Relaxed structures from a DFT study of interstitial H near the interface of orthorhombic Hf0.5Zr0.5O2(100) on amorphous Al2O3

They can include metastable forms and reference structures, such as a clean host or a free molecule. Learned potentials proposed many of the starting structures, and made any amorphous part.

A periodic cell (Al108HHf50O362Zr50, charge -1), relaxed in HSE06:
571
Lattice="11.3553 11.343 0 -11.2586 11.343 0 0 0 24.4208" pbc="T T T"
O 7.158 15.305 0.045
O -7.693 8.174 0.122
O 3.615 8.174 0.121
O -3.765 8.664 0.104
O 7.545 8.661 0.099
O -6.827 10.779 0.097
O 4.479 10.779 0.093
O -5.058 12.941 0.092
O 6.245 12.944 0.091
O -4.147 15.305 0.05
O 1.375 3.393 0.162
O -2.68 6.099 0.172
O 1.428 14.735 0.165
O -6.557 15.837 0.23
O 4.749 15.837 0.231
O -2.629 17.439 0.171
O -1.23 10.065 0.397
O 10.075 10.067 0.395
O -0.174 6.455 0.516
O -9.502 10.99 0.521
O 1.806 10.988 0.522
O -2.277 13.525 0.497
O 9.031 13.527 0.501
O -0.123 17.798 0.515
Zr -4.9 11.116 0.95
Zr 6.405 11.119 0.951
Zr 4.144 6.383 1.058
Zr -9.354 12.985 1.133
Zr 1.957 12.982 1.132
Zr 4.191 17.728 1.06
Zr -2.443 4.243 1.151
Zr -0.205 8.306 1.236
Zr -2.39 15.585 1.151
Zr -0.158 19.651 1.234
Hf 1.074 5.062 1.418
Hf 1.124 16.406 1.42
Hf -3.753 7.209 1.508
Hf -8.064 9.734 1.466
Hf 3.245 9.734 1.464
Hf -5.723 14.386 1.464
Hf 5.584 14.388 1.466
Hf -3.703 18.549 1.504
Hf -1.39 11.955 1.555
Hf 9.914 11.957 1.555
O -7.486 13.171 1.796
O 3.823 13.172 1.799
O -3.155 10.96 1.962
O 8.149 10.958 1.959
O -0.663 4.055 2.079
O 1.535 8.613 2.078
O -0.61 15.394 2.078
O 1.582 19.956 2.076
O -5.383 6.185 2.236
O 5.927 6.182 2.235
O -1.86 7.923 2.422
O -1.812 19.266 2.42
O 0.412 1.143 2.49
O 2.793 5.647 2.523
O -6.224 10.221 2.466
O 5.084 10.22 2.463
O 0.464 12.486 2.489
O 2.842 16.991 2.523
O -3.955 14.756 2.56
O 7.35 14.76 2.561
O -7.455 8.007 2.738
O 3.852 8.006 2.739
O -5.21 12.565 2.703
O 6.097 12.567 2.706
O 1.621 3.403 2.777
O -2.945 5.671 2.797
O 1.673 14.748 2.786
O -2.893 17.01 2.795
O -0.758 10.295 2.884
O -0.714 21.638 2.882
O 0.378 6.424 3.093
O 7.096 8.549 3.093
O -4.21 8.55 3.1
O -8.662 10.948 3.119
O 2.648 10.952 3.118
O 0.428 17.763 3.091
O -1.861 13.122 3.208
O 9.441 13.122 3.21
O -6.381 15.297 3.209
O 4.925 15.3 3.213
Zr -2.516 9.653 3.714
Zr 8.787 9.654 3.711
Zr -6.916 11.979 3.729
Zr 4.393 11.979 3.731
Zr -0.163 2.893 3.779
Zr 2.111 7.431 3.793
Zr -0.108 14.232 3.78
Zr 2.157 18.777 3.793
Zr -4.72 5.133 3.865
Zr -4.669 16.471 3.863
Hf 3.068 4.085 4.111
Hf -1.426 6.371 4.078
Hf 5.329 8.649 4.091
Hf -5.981 8.653 4.094
Hf -10.508 10.893 4.109
Hf 0.805 10.895 4.109
Hf -3.699 13.184 4.076
Hf 7.607 13.189 4.082
Hf 3.12 15.432 4.119
Hf -1.373 17.713 4.077
O -3.567 11.12 4.634
O 7.734 11.122 4.63
O -8.077 13.368 4.62
O 3.239 13.37 4.628
O -1.294 4.343 4.663
O -5.853 6.62 4.705
O 5.456 6.617 4.704
O 0.967 8.864 4.662
O -1.234 15.682 4.665
O 1 20.204 4.654
O 0.149 1.284 5.127
O 2.416 5.83 5.125
O -2.085 8.107 5.09
O -6.612 10.395 5.12
O 4.696 10.391 5.115
O 0.208 12.628 5.124
O 2.463 17.175 5.124
O -2.038 19.446 5.086
O -4.314 14.877 5.181
O 6.986 14.883 5.184
O 1.313 3.552 5.393
O -3.207 5.835 5.38
O -7.743 8.126 5.386
O 3.572 8.118 5.395
O -5.444 12.637 5.364
O 5.86 12.643 5.375
O 1.373 14.892 5.412
O -3.154 17.17 5.373
O -0.909 10.368 5.459
O -0.87 21.709 5.456
O -0.174 6.583 5.806
O -4.674 8.867 5.8
O 6.639 8.866 5.786
O -9.211 11.093 5.83
O 2.108 11.095 5.832
O -2.405 13.374 5.82
O 8.891 13.375 5.827
O -6.906 15.645 5.822
O 4.401 15.65 5.837
O -0.128 17.917 5.809
Zr -2.562 4.089 6.414
Zr 4.234 6.354 6.412
Zr -0.287 8.633 6.421
Zr -4.795 10.904 6.397
Zr 6.508 10.901 6.393
Zr -9.32 13.128 6.402
Zr 2.003 13.131 6.412
Zr -2.495 15.424 6.404
Zr 4.279 17.713 6.414
Zr -0.255 19.973 6.422
Hf 0.954 5.148 6.721
Hf -3.538 7.428 6.72
Hf 10.016 11.947 6.741
Hf -1.281 11.958 6.737
Hf -5.762 14.215 6.74
Hf 1.014 16.489 6.731
Hf -3.492 18.768 6.708
Hf -8.049 9.702 6.754
Hf 3.259 9.694 6.753
Hf 5.542 14.224 6.75
O 6.089 6.254 7.243
O -0.743 4.015 7.297
O -5.228 6.277 7.258
O 1.544 8.596 7.319
O -2.991 10.826 7.322
O 8.303 10.815 7.317
O -7.478 13.075 7.279
O 3.834 13.073 7.301
O -0.672 15.33 7.306
O 1.581 19.934 7.298
O 0.45 1.097 7.738
O 2.734 5.653 7.712
O 0.508 12.456 7.729
O 2.784 17.015 7.708
O -1.774 7.959 7.765
O -6.251 10.215 7.802
O 5.056 10.202 7.797
O -3.98 14.753 7.758
O 7.311 14.772 7.766
O -1.74 19.294 7.762
O 1.556 3.379 8.006
O -2.864 5.695 7.987
O 3.908 7.945 8.03
O -7.405 7.965 8.009
O -5.112 12.504 8.027
O 6.193 12.508 8.036
O -2.785 17.008 7.972
O -0.661 10.206 8.052
O 1.658 14.738 8.063
O -0.633 21.543 8.062
O 7.153 8.495 8.435
O 0.439 17.652 8.446
O 0.397 6.302 8.454
O -4.129 8.527 8.455
O -8.615 10.79 8.499
O 2.703 10.826 8.491
O -1.849 13.116 8.481
O 9.45 13.128 8.47
O -6.347 15.329 8.452
O 4.955 15.342 8.487
Zr -4.674 5.175 9.024
Zr 4.449 11.926 9.048
Zr -4.583 16.477 8.975
Zr 2.178 18.738 9.013
Zr -0.219 2.87 9.059
Zr 2.147 7.379 9.057
Zr -2.459 9.716 9.102
Zr 8.802 9.701 9.117
Zr -6.865 11.934 9.055
Zr -0.151 14.201 9.061
Hf 3.069 3.982 9.282
Hf -10.485 10.828 9.306
Hf 0.842 10.815 9.301
Hf -1.408 6.387 9.351
Hf -5.908 8.593 9.419
Hf 5.378 8.571 9.442
Hf -3.657 13.195 9.439
Hf 7.659 13.229 9.42
Hf 3.154 15.359 9.372
Hf -1.359 17.737 9.361
O 5.411 6.477 9.829
O -5.916 6.556 9.834
O -8.167 13.253 9.834
O -1.293 4.365 9.943
O 0.974 8.818 9.933
O 3.272 13.321 9.939
O 1.007 20.162 9.929
O -3.577 11.189 9.986
O 7.752 11.227 9.966
O -1.166 15.719 10.003
O 2.514 17.094 10.239
O 0.173 1.201 10.318
O 2.46 5.716 10.251
O 0.283 12.536 10.295
O -1.969 8.113 10.421
O -4.239 14.946 10.36
O 7.067 14.958 10.364
O -1.922 19.456 10.418
O 4.777 10.335 10.498
O -6.557 10.353 10.519
O -3.188 17.25 10.535
O -3.228 5.905 10.553
O -0.977 10.435 10.642
O 10.32 10.431 10.647
O 1.272 3.511 10.7
O 3.59 8.029 10.715
O -7.764 8.08 10.673
O -5.521 12.729 10.704
O 5.8 12.706 10.71
O 1.377 14.829 10.729
O 6.905 8.973 10.918
O -4.497 8.931 11.001
O -2.317 13.379 11.145
O -7.127 15.374 11.055
O -0.11 6.613 11.183
O -9.198 10.947 11.21
O 2.15 10.923 11.179
O 8.954 13.4 11.154
O 4.417 15.607 11.222
O -0.114 17.957 11.178
Zr -9.365 12.943 11.51
Zr 1.959 12.892 11.532
Zr 4.282 6.04 11.563
Zr 4.154 17.64 11.643
Zr -2.642 4.183 11.661
Zr -0.216 8.763 11.658
Zr -4.808 10.921 11.712
Zr 6.541 10.902 11.699
Zr -2.637 15.523 11.663
Zr -0.183 20.108 11.652
Hf 0.957 5.125 11.922
Hf 0.85 16.394 11.899
Hf -3.42 7.442 11.958
Hf -3.393 18.803 11.96
Hf 3.421 9.538 12.136
Hf -7.919 9.564 12.12
Hf -1.233 11.968 12.182
Hf 10.086 11.984 12.151
Hf 5.402 14.11 12.205
O -5.395 6.867 12.337
O 5.815 7.138 12.327
Hf -5.903 14.25 12.264
H -5.61 16.18 12.389
O -0.779 4.188 12.591
O -2.861 10.717 12.718
O 8.463 10.721 12.7
O -7.846 13.355 12.746
O -0.818 15.48 12.685
O 2.398 17.295 12.729
O 2.575 6.04 12.765
O 1.532 8.557 12.799
O 3.486 13.36 12.758
O 1.562 19.901 12.8
O 0.4 1.677 12.924
O 0.471 13.008 12.913
O -3.994 14.607 12.961
O 7.152 14.782 12.961
O -2.958 5.736 13.096
O -1.611 8.114 13.125
O 5.262 9.873 13.142
O -0.169 10.373 13.107
O -3.011 17.077 13.081
O -1.555 19.433 13.122
O -0.142 21.716 13.127
O -6.099 9.8 13.187
O -5.182 12.277 13.216
O 6.205 12.313 13.206
O -7.485 7.715 13.443
O -3.904 8.27 13.831
O 7.44 8.299 13.818
O -1.879 2.05 13.863
Al -0.332 3.04 13.894
O 1.414 3.935 13.877
Al -5.669 7.829 13.885
Al 5.667 7.886 13.947
O 3.782 8.078 13.855
O -8.431 10.454 13.915
O 2.862 10.545 13.878
O 1.425 15.242 13.905
O -1.744 13.263 13.967
Al -0.256 14.328 13.953
Al 2.151 7.253 14.093
Al -2.637 9.535 14.081
Al 8.713 9.553 14.07
O 4.472 15.183 14.13
Al 2.162 18.522 14.052
Al 2.887 2.889 14.189
Al 1.219 9.98 14.192
Al 2.957 14.277 14.185
O -6.842 15.105 14.208
Al 1.252 21.273 14.201
Al 7.943 14.078 14.349
O 0.354 6.396 14.415
Al -3.248 14.034 14.398
O 0.367 17.733 14.483
Al -3.602 5.767 14.735
Al -1.088 7.394 14.728
Al -3.584 17.094 14.746
Al -1.076 18.717 14.739
O -5.356 6.109 14.791
O 5.919 6.116 14.767
Al -4.869 11.697 14.836
Al 6.425 11.66 14.831
Al 4.192 9.831 14.956
Al -7.084 9.956 15.013
Al 4.476 5.194 15.199
Al 4.541 16.549 15.199
O 1.449 8.479 15.328
O -3.543 10.565 15.269
O 7.815 10.587 15.263
O 1.639 19.782 15.298
O -3.221 4.156 15.404
Al 0.986 4.997 15.387
O 2.762 5.846 15.387
O -1.3 9.089 15.406
O -3.143 15.494 15.407
Al 1.029 16.323 15.408
O 2.815 17.176 15.362
O -1.208 20.41 15.407
O -0.489 3.915 15.544
O -6.019 8.541 15.493
O 5.496 8.632 15.541
O -4.231 13.155 15.507
O 7.037 13.151 15.492
O 0.779 11.025 15.64
O -8.968 13.474 15.552
O 2.399 13.517 15.573
O -0.433 15.229 15.594
O -2.342 6.61 15.723
O -10.519 10.98 15.653
O -2.334 17.954 15.729
O -6.244 11.336 15.814
O 5.031 11.288 15.767
O 3.271 9.845 16.506
O -8.052 9.93 16.539
Al -9.598 12.253 16.515
Al 1.719 12.285 16.495
Al -1.926 4.017 16.621
Al -0.269 9.972 16.572
Al -0.225 21.306 16.6
Al -1.872 15.357 16.652
O 4.464 4.927 16.957
Al -5.163 8.163 16.993
Al 6.198 8.179 17.05
Al 2.175 8.634 16.965
Al -3.071 10.317 16.951
Al 8.241 10.323 16.953
O 4.514 16.26 16.951
Al 2.268 19.983 16.957
O -2.209 2.35 17.235
O 1.157 5.24 17.22
Al -3.917 13.339 17.201
Al 7.389 13.344 17.178
O 1.227 16.578 17.231
O -3.43 8.642 17.329
O -2.165 13.692 17.258
O -4.634 6.473 17.422
O 7.921 8.653 17.383
O -1.468 10.926 17.437
O 9.841 10.922 17.448
O -4.572 17.815 17.435
Al 2.919 5.665 17.475
Al -6.957 11.004 17.497
Al 4.351 10.961 17.452
Al 2.981 17.006 17.481
Al -2.732 6.888 17.661
Al -2.672 18.229 17.684
O 0.487 1.402 17.761
O 3.053 7.379 17.793
O 0.705 9.189 17.838
O -3.923 11.649 17.776
O 7.387 11.656 17.764
O 2.828 11.918 17.827
O 0.545 12.767 17.752
O 3.138 18.724 17.786
O 0.775 20.507 17.824
O -5.947 9.42 17.933
O -8.463 11.982 17.853
O -4.798 14.582 17.894
O 6.516 14.579 17.897
Al -5.302 16.22 17.911
Al 6.011 16.215 17.903
O -2.308 5.084 17.976
O 5.362 9.413 17.965
O -2.256 16.427 17.995
Al -1.183 1.233 18.163
Al -1.121 12.572 18.161
O -0.974 7.155 18.265
O -0.91 18.486 18.276
Al 0.208 5.847 18.6
Al 0.277 17.184 18.611
O -6.191 11.648 19
O 5.111 11.659 18.965
Al -9.61 12.417 19.182
Al 1.704 12.403 19.164
O 3.092 5.333 19.301
Al 0.038 8.337 19.319
O 3.153 16.677 19.303
Al 0.104 19.674 19.322
O 1.196 6.989 19.511
Al -4.364 11.44 19.481
Al 6.925 11.442 19.463
O 1.268 18.331 19.509
Al -6.314 9.212 19.613
Al 4.981 9.205 19.635
O -3.324 6.803 19.729
O -5.396 16.289 19.676
O 5.912 16.291 19.669
O -3.272 18.147 19.735
O -1.147 2.079 19.757
O 1.658 2.826 19.764
O -0.468 4.711 19.768
Al 3.039 7.232 19.766
O -8.087 9.194 19.846
O -1.093 13.418 19.757
O 1.718 14.16 19.758
O -0.406 16.048 19.774
Al 3.106 18.579 19.769
O -6.318 7.474 19.875
O 4.983 7.466 19.881
O 3.209 9.182 19.856
Al -2.275 5.13 19.955
O -10.776 11.181 19.998
O 0.527 11.187 19.994
Al -2.215 16.471 19.964
O -2.536 11.484 20.109
O 8.769 11.484 20.096
O -1.478 8.899 20.15
Al 3.084 15.214 20.249
O -1.416 20.238 20.151
O -3.192 3.687 20.315
Al 3.032 3.874 20.251
Al -4.997 6.462 20.35
O -6.823 14.18 20.334
O 4.486 14.177 20.326
O -3.139 15.032 20.319
Al 0.052 3.171 20.404
Al 6.311 6.461 20.354
O -4.918 10.015 20.37
O 6.377 10.027 20.372
Al -6.808 12.423 20.446
Al 4.504 12.418 20.425
O -4.476 12.978 20.364
O 6.824 12.973 20.362
Al 0.113 14.502 20.401
O -8.487 11.876 20.507
O 2.825 11.867 20.49
Al -4.992 14.727 20.471
Al 6.311 14.725 20.462
Al -2.683 13.295 20.647
Al 8.617 13.292 20.644
Al -1.07 10.591 20.676
Al 10.233 10.593 20.671
Al -9.25 10.234 20.756
Al 2.05 10.234 20.754
O 0.819 8.939 20.986
O 0.883 20.274 20.985
Al -2.402 7.692 21.152
Al -2.348 19.036 21.154
O -1.986 5.985 21.567
O -1.93 17.328 21.57
O 3.032 7.165 21.82
O 3.091 18.507 21.817
O 2.488 4.287 21.942
O 2.539 15.63 21.939
O -3.566 8.711 22.04
O 7.741 8.713 22.035
O -6.261 11.645 21.976
O 5.041 11.65 21.97
O 0.182 2.742 22.117
O -4.887 6.261 22.087
Al -4.993 10.296 22.12
Al 6.309 10.304 22.12
O 0.238 14.082 22.117
O -4.833 17.603 22.09
O -5.041 14.876 22.285
O 6.259 14.879 22.279
Al 0.265 8.11 22.42
O -8.521 10.09 22.425
O 2.78 10.093 22.424
O -1.014 10.554 22.429
O 10.291 10.554 22.425
O -2.542 13.407 22.415
O 8.758 13.406 22.414
Al 0.316 19.456 22.42
O 0.462 6.352 22.455
O 0.516 17.698 22.454
O -6.01 8.89 22.574
O 5.293 8.891 22.568
Al 2.12 5.896 22.656
Al 2.173 17.241 22.653
Al -7.713 8.547 22.813
Al 3.59 8.549 22.812
Al 1.759 2.969 22.911
O -1.447 7.978 22.903
Al 1.812 14.314 22.914
O -1.397 19.322 22.902
Al -4.711 7.781 23.12
Al 6.595 7.784 23.118
Al -7.626 11.482 23.111
Al 3.681 11.484 23.106
Al -1.252 5.994 23.298
Al -1.198 17.336 23.3
Al -1.145 2.462 23.43
Al -2.465 9.574 23.416
Al 8.84 9.575 23.414
O -3.891 10.858 23.41
O 7.412 10.858 23.411
O -8.549 12.938 23.386
O 2.758 12.938 23.387
Al -3.989 13.848 23.388
Al -1.09 13.804 23.43
Al 7.307 13.851 23.38
Al -5.205 16.332 23.416
Al 6.098 16.333 23.413
O -1.276 4.219 23.783
O 0.807 8.93 23.846
Al 0.238 10.669 23.833
O -1.221 15.561 23.784
O 0.854 20.277 23.845
Al 0.284 22.014 23.832
O -0.179 1.088 24.236
O -0.129 12.43 24.239
O -5.388 6.685 24.34
O 5.919 6.688 24.34
O 2.424 5.825 24.381
O 2.473 17.168 24.38
